Calculations on Sr4Cu4ScAl3N4 in I4mm with r2SCAN meta-GGA yield a calculated band gap of 0.00 eV.

Calculations on the (010) surface of La₃In₂ in Immm (3.7 Å thick film) with HSE06 hybrid DFT yield a calculated band gap of 0.00 eV.

Calculations on the (101̄1) surface of HfCu₂ in P6/mmm (6.7 Å thick film) with r2SCAN meta-GGA yield a calculated band gap of 0.00 eV.

Calculations on CaRuAsF in P4/nmm with AM05 yield a calculated band gap of 0.00 eV.

Calculations on the (010) surface of YO₂ in C2/m (3.7 Å thick film) with vdW-DF2 yield a calculated band gap of 2.37 eV.

Calculations on a (111) film of Pd₂Ni₆N (thickness: approx. 8 Å, indexing: ordered cell) with HSEsol yield a calculated band gap of 0.00 eV.

Calculations on the (100) surface of Sn₄PSe₃ in I4/mmm (14.5 Å thick film) with r2SCAN meta-GGA yield a calculated band gap of 0.00 eV.

Calculations on Sc₂Hf₂Co₃ in R3̄m with HSE06 hybrid DFT yield a calculated band gap of 0.00 eV.